the surface reaction CH3(a) → CH2(a) + H(a) on Ru(10-15) with CH3 preadsorbed at 7.4 nm⁻² (A = 1.35 nm²) was studied in r²SCAN+rVV10//rev-vdW-DF2 (remark: the same calculation in rev-vdW-DF2 missed its lab check on clean surfaces' barriers), where its activation energy (Ea) relative to the adsorbed reactant state equals 0.43 eV, its Ea of the reverse step, with the products adsorbed apart as the reference equals 0.70 eV and its ETS(covered) − ETS(clean), both relative to the gas phase equals 0.84 eV.
Within r²SCAN+rVV10//rev-vdW-DF2, the reaction Al(N(CH3)2)F* → Al(N(CH3)2)* + F* on Al/Ru-terminated RuAl(110) (remark: the same calculation in rev-vdW-DF2 missed its lab check; the slab's lower magnetic state isn't used; the top lies below the separated reactants or products) is found to have an activation energy (Ea) relative to the adsorbed reactant state of 0.96 eV.
the elementary step CH3CH2I* ⟶ CH2CH2I* + H* on an Ir(111) surface precovered with hexafluoroacetylacetonate at 1.9 nm⁻² (1.61 nm² cell, hfac: hexafluoroacetylacetonate) was studied in rev-vdW-DF2 (remark: this method missed its lab check on clean surfaces' barriers), where its activation energy (Ea) relative to the adsorbed reactant state equals 0.77 eV and its Ea of the reverse step, with the products adsorbed apart as the reference equals 0.76 eV.
the reaction Al(C2H5)2(EtCp)* → Al(C2H5)2* + (EtCp)* on Al-terminated NiAl(100) was studied in r²SCAN+rVV10//rev-vdW-DF2 (remark: the same calculation in rev-vdW-DF2 missed its lab check; an adsorbate's ring lies on the surface, and has nearly left its metal), where its activation energy (Ea) relative to the adsorbed reactant state equals 0.61 eV.
Within optB88-vdW//rev-vdW-DF2, decomposition of adsorbed CCHCHC(O)CCHCHC to adsorbed CCHCHCCO and adsorbed CHCHC on the Pt(111) surface (remark: the same calculation in rev-vdW-DF2 missed its lab check) is found to have an activation energy (Ea) relative to the adsorbed reactant state of 1.05 eV.
Within optB88-vdW//rev-vdW-DF2, the reaction AlH(dmap)* → Al(dmap)* + H* on Al/Cu-terminated θ-CuAl2(101) (dmap: 1-dimethylamino-2-propoxide) (remark: the same calculation in rev-vdW-DF2 missed its lab check) is found to have an activation energy (Ea) relative to the adsorbed reactant state of 0.49 eV.
the reaction Co(PF3)2* → Co(PF3)* + PF3* on Co/Si-terminated CoSi2(110) was studied in r²SCAN+rVV10//rev-vdW-DF2 (remark: the same calculation in rev-vdW-DF2 missed its lab check), where its activation energy (Ea) relative to the adsorbed reactant state equals 0.46 eV.
the reaction Ti(N(CH3)2)3(Cp)* → Ti(cyclo[CCHCHCHCH])(N(CH3)2)3* + H* on Si/Ti-terminated C54-TiSi2(131) (axes a < b < c) was studied in optB88-vdW//rev-vdW-DF2 (remark: the same calculation in rev-vdW-DF2 missed its lab check; an adsorbate's ring lies on the surface, and has nearly left its metal; the barrier may be too low, as DFT didn't follow the whole path), where its activation energy (Ea) relative to the adsorbed reactant state equals 0.17 eV.
Within r²SCAN+rVV10//rev-vdW-DF2, the reaction chd* → cyclo[CH2CHCHCHCHCH]* + H* on Mo(110) precovered with 1.1 PhMe per nm² (1.75 nm² cell, chd: 1,3-cyclohexadiene) (remark: the same calculation in rev-vdW-DF2 missed its lab check on clean surfaces' barriers) is found to have an activation energy (Ea) relative to the adsorbed reactant state of 0.35 eV.
the reaction C2* → 2 C* on Rh(100) was studied in r²SCAN+rVV10//rev-vdW-DF2 (remark: the same calculation in rev-vdW-DF2 missed its lab check), where its activation energy (Ea) relative to the adsorbed reactant state equals 0.79 eV.
CH3CCH* → CH2CCH* + H* on the Al-terminated Ni2Al3(10-11) surface was studied in optB88-vdW//rev-vdW-DF2 (remark: the same calculation in rev-vdW-DF2 missed its lab check), where its activation energy (Ea) relative to the adsorbed reactant state equals 1.16 eV and its transition-state energy referenced to the vapor-phase reactant equals -1.55 eV.
Within r²SCAN+rVV10//rev-vdW-DF2, the reaction cyclo[CH(SiI3)CHCHCHCH]* → cyclo[CH(SiI2)CHCHCHCH]* + I* on Ni/Si-terminated NiSi(010) (axes b < a < c) (remark: the same calculation in rev-vdW-DF2 missed its lab check) is found to have an activation energy (Ea) relative to the adsorbed reactant state of 0.52 eV and a transition-state energy referenced to the vapor-phase reactant of -2.46 eV.
AlH(CH3)2* → Al(CH3)2* + H* on Cl-precovered Al/Ir-terminated IrAl(110) (7.8 Cl/nm²) (A = 1.02 nm²) was studied in rev-vdW-DF2 (remark: this method missed its lab check on clean surfaces' barriers; an adsorbed state may be short-lived; it may split as it lands; the saddle has no imaginary mode on a rigid slab; the layer rearranges into a higher form than its reference, and a lower one may exist; the saddle is mainly another motion than the bond's breaking), where its activation energy (Ea) relative to the adsorbed reactant state equals 0.01 eV.
Within rev-vdW-DF2, the reaction HfCpCl2* → HfCpCl* + Cl* on Hf/N-terminated HfN(100) (remark: this method missed its lab check) is found to have an activation energy (Ea) relative to the adsorbed reactant state of 0.48 eV.
the surface step H2* → 2 H* over the Si-terminated (112) facet of the tetragonal polymorph of WSi2 carrying 9.6 Cl per nm² (A = 1.24 nm²) was studied in r²SCAN+rVV10//rev-vdW-DF2 (remark: the same calculation in rev-vdW-DF2 missed its lab check on clean surfaces' barriers; a stray imaginary mode, so a lower structure may lie near; the surface itself rearranges; the layer rearranges into a lower form than its reference; the barrier may be far too high, as the path may not begin at the reactant's lowest pose; the saddle has no imaginary mode on a rigid slab; counts from the reactant's rearranged layer; the search may have missed a lower arrangement of the layer; may include a further rebuilding of the surface; DFT didn't follow the whole path), where its activation energy (Ea) relative to the adsorbed reactant state equals 0.58 eV.
adsorbed SiClCH3 splitting into adsorbed CH3 and SiCl on tetragonal MoSi2(110) with Mo/Si termination was studied in r²SCAN+rVV10//rev-vdW-DF2 (remark: the same calculation in rev-vdW-DF2 missed its lab check), where its activation energy (Ea) relative to the adsorbed reactant state equals 1.03 eV.